Relaxed structures from a DFT study of C on O's site next to interstitial Ga in Ga2O3 (C2/m); at a 3-fold site of O

They can include metastable forms, forms that only their symmetry keeps from distorting, and reference structures, such as a clean host or a free molecule. Many lattices were held, and may come from another functional. Learned potentials proposed many of the starting structures, and made any amorphous part.

A supercell with the defect (1 C, 33 Ga and 47 O atoms, charge +3), relaxed in r2SCAN:
81
Lattice="-7.5171 -1.5199 5.6388 -6.1283 7.5996 -0.0022 -4.7395 -7.5996 -5.6432" pbc="T T T"
O -8.718 -2.851 -5.22
Ga -6.954 -6.108 -4.598
Ga -6.916 -2.989 -4.557
O -5.077 -6.088 -4.302
O -11.174 -1.582 -4.311
Ga -10.26 -0.036 -4.108
Ga -10.089 -3.021 -4.017
O -7.291 -7.653 -3.452
O -7.344 -4.549 -3.487
O -7.285 -1.461 -3.412
O -9.686 0.07 -2.307
O -9.714 2.912 -2.269
O -9.685 -6.042 -2.219
O -9.71 -3.071 -2.242
O -3.499 -1.58 -2.207
Ga -8.483 1.503 -2.21
Ga -5.848 1.537 -1.76
Ga -6.933 -4.546 -1.717
Ga -12.907 -3.054 -1.665
Ga -13.038 -0.068 -1.686
Ga -6.825 -1.562 -1.648
Ga -6.794 4.558 -1.574
O -11.931 -4.586 -1.416
O -5.831 -3.102 -1.43
O -11.925 -1.508 -1.402
O -12.112 1.504 -1.408
O -5.727 -0.177 -1.256
Ga -10.045 -1.561 -1.068
Ga -10.065 -7.573 -1.047
Ga -10.062 -4.559 -1.03
Ga -3.964 -3.027 -1.033
Ga -3.817 -0.13 -0.957
Ga -10.451 1.54 -0.676
C -5.839 3.113 -0.714
O -14.243 -2.998 -0.378
O -8.203 -1.494 -0.386
O -1.988 -0.034 -0.37
O -8.358 1.507 -0.373
O -8.263 4.533 -0.361
O -8.186 -4.532 -0.347
O -14.287 0.017 -0.301
O -10.223 -3.05 0.347
O -10.277 -0.048 0.337
O -10.198 -6.099 0.392
O -4.086 -1.586 0.4
O -16.324 -1.45 0.377
O -4.015 1.373 0.4
O -10.344 3.086 0.394
O -6.226 3.02 0.788
Ga -14.414 -1.569 0.967
Ga -8.308 -0.005 1.013
Ga -14.414 1.594 0.977
Ga -8.403 3.041 0.972
Ga -8.378 -3.024 1.102
Ga -8.341 6.025 1.06
O -12.555 -4.531 1.357
O -6.478 -2.974 1.366
O -12.548 -1.541 1.388
O -6.439 0.023 1.388
O -12.529 1.524 1.418
Ga -11.645 -6.073 1.56
Ga -11.553 -0.038 1.641
Ga -5.345 1.465 1.648
Ga -11.528 -3.041 1.682
Ga -5.436 -1.491 1.68
Ga -11.654 3.118 1.752
O -8.658 1.541 2.144
O -8.785 -1.468 2.193
O -8.576 4.484 2.195
O -8.629 -4.588 2.253
O -14.572 0.001 2.329
O -11.024 3.107 3.449
O -11.023 6.133 3.435
O -11.394 -0.005 3.468
Ga -8.198 -1.502 3.94
Ga -8.226 1.524 3.937
O -13.317 4.611 4.229
O -7.217 0.023 4.251
Ga -11.418 4.63 4.585
Ga -11.378 1.688 4.708
O -9.552 1.518 5.257

A supercell with the defect (1 C, 33 Ga and 47 O atoms, charge +3), relaxed in HSE06:
81
Lattice="-7.5171 -1.5199 5.6388 -6.1283 7.5996 -0.0022 -4.7395 -7.5996 -5.6432" pbc="T T T"
O -8.711 -2.847 -5.213
Ga -6.954 -6.111 -4.593
Ga -6.914 -2.992 -4.552
O -5.075 -6.086 -4.315
O -11.166 -1.572 -4.319
Ga -10.261 -0.029 -4.11
Ga -10.089 -3.009 -4.024
O -7.319 -4.551 -3.48
O -7.264 -7.655 -3.442
O -7.261 -1.465 -3.411
O -9.686 0.074 -2.316
O -9.717 2.912 -2.279
O -9.716 -6.043 -2.226
O -9.738 -3.07 -2.249
O -3.52 -1.579 -2.212
Ga -8.495 1.506 -2.213
Ga -6.919 -4.547 -1.711
Ga -12.898 -3.052 -1.661
Ga -13.024 -0.063 -1.678
Ga -5.85 1.533 -1.744
Ga -6.82 -1.559 -1.647
Ga -6.785 4.551 -1.567
O -11.939 -4.584 -1.393
O -5.833 -3.099 -1.421
O -11.923 -1.507 -1.396
O -12.101 1.506 -1.4
O -5.725 -0.178 -1.258
Ga -10.072 -7.574 -1.051
Ga -10.043 -1.561 -1.07
Ga -10.063 -4.558 -1.04
Ga -3.962 -3.024 -1.037
Ga -3.818 -0.133 -0.956
Ga -10.452 1.539 -0.653
C -5.834 3.106 -0.693
O -8.19 -4.538 -0.361
O -14.247 -2.992 -0.392
O -8.207 -1.486 -0.399
O -1.994 -0.037 -0.381
O -8.374 1.511 -0.379
O -8.265 4.527 -0.366
O -14.288 0.016 -0.307
O -10.197 -6.102 0.397
O -10.217 -3.051 0.357
O -4.079 -1.589 0.41
O -16.323 -1.449 0.382
O -10.282 -0.042 0.353
O -4.009 1.358 0.414
O -10.348 3.084 0.404
O -6.208 3.024 0.784
Ga -14.415 -1.575 0.964
Ga -8.302 -0.005 1.017
Ga -14.418 1.595 0.973
Ga -8.411 3.045 0.975
Ga -8.379 -3.025 1.11
Ga -8.336 6.026 1.067
O -12.553 -4.535 1.357
O -6.478 -2.974 1.359
O -12.549 -1.545 1.378
O -6.432 0.02 1.375
O -12.531 1.523 1.4
Ga -11.649 -6.074 1.556
Ga -11.573 -0.041 1.637
Ga -5.346 1.46 1.641
Ga -11.536 -3.044 1.677
Ga -5.441 -1.494 1.673
Ga -11.673 3.116 1.746
O -8.624 1.547 2.144
O -8.757 -1.469 2.194
O -8.544 4.485 2.198
O -8.6 -4.591 2.256
O -14.573 0.001 2.35
O -11.055 3.111 3.44
O -11.053 6.134 3.43
O -11.416 -0.005 3.459
Ga -8.194 -1.504 3.945
Ga -8.219 1.527 3.94
O -13.324 4.609 4.235
O -7.225 0.023 4.252
Ga -11.423 4.632 4.58
Ga -11.378 1.697 4.7
O -9.561 1.519 5.241

A supercell with the defect (1 C, 33 Ga and 47 O atoms, charge +3), relaxed in PBEsol:
81
Lattice="-7.5171 -1.5199 5.6388 -6.1283 7.5996 -0.0022 -4.7395 -7.5996 -5.6432" pbc="T T T"
O -8.719 -2.845 -5.222
Ga -6.955 -6.108 -4.596
Ga -6.916 -2.991 -4.556
O -5.079 -6.087 -4.306
O -11.171 -1.577 -4.311
Ga -10.259 -0.031 -4.107
Ga -10.084 -3.013 -4.012
O -7.3 -7.654 -3.452
O -7.356 -4.549 -3.488
O -7.294 -1.464 -3.412
O -9.685 0.072 -2.306
O -9.714 2.914 -2.269
O -9.677 -6.042 -2.217
O -9.705 -3.07 -2.24
O -3.488 -1.584 -2.211
Ga -8.48 1.506 -2.204
Ga -6.935 -4.544 -1.72
Ga -12.904 -3.053 -1.664
Ga -6.825 -1.56 -1.651
Ga -13.039 -0.069 -1.688
Ga -5.851 1.535 -1.746
Ga -6.785 4.547 -1.574
O -11.931 -4.586 -1.418
O -5.832 -3.101 -1.435
O -11.924 -1.508 -1.401
O -12.115 1.505 -1.418
O -5.725 -0.181 -1.251
Ga -10.068 -7.574 -1.05
Ga -10.044 -1.559 -1.068
Ga -10.062 -4.558 -1.031
Ga -3.963 -3.028 -1.037
Ga -3.813 -0.134 -0.963
Ga -10.463 1.54 -0.671
C -5.837 3.108 -0.694
O -14.244 -3 -0.379
O -8.202 -1.492 -0.386
O -1.987 -0.034 -0.37
O -8.353 1.509 -0.366
O -8.261 4.531 -0.361
O -8.186 -4.53 -0.347
O -14.288 0.015 -0.3
O -10.223 -3.05 0.349
O -10.278 -0.047 0.339
O -10.198 -6.1 0.391
O -4.084 -1.589 0.4
O -16.326 -1.45 0.374
O -4.014 1.37 0.397
O -10.349 3.088 0.395
O -6.216 3.023 0.777
Ga -14.416 -1.571 0.969
Ga -8.303 -0.004 1.018
Ga -14.414 1.594 0.978
Ga -8.411 3.043 0.978
Ga -8.379 -3.023 1.109
Ga -8.339 6.025 1.064
O -12.554 -4.534 1.354
O -6.477 -2.971 1.361
O -12.55 -1.545 1.387
O -6.435 0.026 1.392
O -12.528 1.524 1.41
Ga -11.646 -6.075 1.56
Ga -11.56 -0.041 1.639
Ga -11.531 -3.043 1.683
Ga -5.435 -1.489 1.68
Ga -5.335 1.463 1.651
Ga -11.664 3.119 1.753
O -8.662 1.541 2.146
O -8.79 -1.466 2.194
O -8.575 4.486 2.197
O -8.626 -4.59 2.255
O -14.57 0.001 2.331
O -11.017 3.109 3.444
O -11.017 6.134 3.433
O -11.395 -0.006 3.465
Ga -8.195 -1.505 3.94
Ga -8.225 1.525 3.937
O -13.318 4.607 4.224
O -7.22 0.023 4.25
Ga -11.42 4.631 4.579
Ga -11.381 1.69 4.7
O -9.555 1.52 5.255

A supercell with the defect (1 C, 33 Ga and 47 O atoms, charge +3), relaxed in RPBE:
81
Lattice="-7.5171 -1.5199 5.6388 -6.1283 7.5996 -0.0022 -4.7395 -7.5996 -5.6432" pbc="T T T"
O -8.726 -2.832 -5.228
Ga -6.964 -6.107 -4.592
Ga -6.924 -2.985 -4.549
O -5.089 -6.09 -4.29
O -11.184 -1.592 -4.296
Ga -10.267 -0.042 -4.111
Ga -10.076 -3.022 -4.001
O -7.354 -7.657 -3.456
O -7.411 -4.543 -3.492
O -7.337 -1.451 -3.402
O -9.686 0.067 -2.306
O -9.71 2.915 -2.268
O -9.612 -6.043 -2.21
O -9.648 -3.072 -2.237
O -3.446 -1.589 -2.216
Ga -8.473 1.5 -2.205
Ga -6.959 -4.542 -1.729
Ga -12.91 -3.063 -1.672
Ga -13.059 -0.081 -1.697
Ga -5.848 1.538 -1.733
Ga -6.831 -1.562 -1.648
Ga -6.787 4.547 -1.574
O -11.911 -4.596 -1.488
O -5.831 -3.106 -1.461
O -11.925 -1.514 -1.418
O -12.132 1.501 -1.449
O -5.725 -0.182 -1.241
Ga -10.041 -1.561 -1.076
Ga -10.059 -7.573 -1.049
Ga -10.055 -4.562 -1.026
Ga -3.962 -3.032 -1.044
Ga -3.799 -0.135 -0.974
Ga -10.48 1.54 -0.699
C -5.833 3.118 -0.697
O -14.227 -3.002 -0.365
O -8.194 -1.496 -0.371
O -1.972 -0.038 -0.359
O -8.305 1.501 -0.367
O -8.255 4.53 -0.357
O -8.174 -4.521 -0.325
O -14.277 0.017 -0.285
O -10.236 -3.053 0.337
O -10.283 -0.046 0.316
O -10.203 -6.099 0.39
O -4.099 -1.593 0.388
O -16.331 -1.444 0.374
O -4.024 1.375 0.384
O -10.353 3.084 0.377
O -6.223 3.021 0.791
Ga -14.411 -1.566 0.978
Ga -8.31 -0.004 1.015
Ga -14.408 1.597 0.99
Ga -8.408 3.032 0.98
Ga -8.388 -3.021 1.12
Ga -8.353 6.018 1.067
O -12.557 -4.529 1.342
O -6.479 -2.966 1.372
O -12.543 -1.537 1.407
O -6.444 0.035 1.431
O -12.52 1.531 1.429
Ga -11.65 -6.074 1.559
Ga -11.532 -0.034 1.65
Ga -11.524 -3.04 1.687
Ga -5.428 -1.483 1.689
Ga -5.322 1.468 1.666
Ga -11.644 3.127 1.761
O -8.739 1.529 2.147
O -8.848 -1.461 2.201
O -8.638 4.478 2.2
O -8.674 -4.593 2.267
O -14.562 0.007 2.331
O -10.965 3.108 3.443
O -10.963 6.136 3.433
O -11.349 -0.001 3.474
Ga -8.198 -1.504 3.932
Ga -8.24 1.519 3.926
O -7.212 0.024 4.245
O -13.306 4.609 4.206
Ga -11.407 4.633 4.576
Ga -11.375 1.689 4.701
O -9.541 1.522 5.269
